With B3LYP-D4/C-PCM with 12 explicit outer waters, we obtain for [Ni(HO2)2(H2O)4] dissolved in water (octahedral, triplet, ligand bound by 2 O, protonated at O ×2; ligand, in any protonation state: peroxide) a Ni–O(ligand) distance (mean) of 2.063 Å, an average nickel–water bond length of 2.123 Å, a H-bond count with outer waters (solute as donor) of 8 and a number of hydrogen bonds accepted from outer-sphere water molecules of 8.